First-principles data

[r2SCAN meta-GGA] tetragonal Ga2Ir2Zn [P4/mbm]: V/N = 14.9 A^3/atom